First-principles data

[DFT-PBEsol] Ga4Al2P3As3 in No. 115 (remark: without LO-TO splitting): highest-frequency Γ mode without LO–TO splitting = 431 cm^-1